Simulation summary

Q: What does PBEsol ΔSCF on r²SCAN geometries give for the Al_Ga-Li_i associate in gallium nitride (charge +1, atom: N with 1 Al at 1.92 Å, 1 Li at 1.97 Å and 3 Ga at 2.00 to 2.02 Å, 1.9 Å from the defect) (remark: such values missed their lab check)?
A: The N 1s core-level shift relative to the perfect crystal is 0.49 eV.